First-principles data

With HSE06, we obtain for the Hf$_\text{Al}$–Mg$_\text{Al}$ complex in theta-Al$_2$O$_3$ (charge -1, spin 1/2, on the Al site with 6 O at a mean 1.93 Å and the Al site with 6 O at a mean 1.93 Å, about C1 symmetry, nucleus: Al with 4 O at 1.75 to 1.80 Å, 3.01 Å from the atom with the most spin) (remark: the isotropic part lacks core polarization) a smallest-magnitude principal value of the ²⁷Al hyperfine tensor of 8.97 MHz, an intermediate-magnitude principal value of the ²⁷Al hyperfine tensor of 9.88 MHz and a largest-magnitude principal value of the ²⁷Al hyperfine tensor of 27.4 MHz.

Calculations on the Ca$_\text{Hf}$–H$_\text{i}$ complex in monoclinic HfO$_2$ (charge 0, spin 1/2, about C1 symmetry, nucleus: Hf with 7 O at 2.05 to 2.28 Å, 2.12 Å from the atom with the most spin) with DD-PBE0 on HSE06 geometries (remark: this charge is never the stable one) yield a N↑ − N↓ in the atom's Voronoi cell of -0.007 electrons.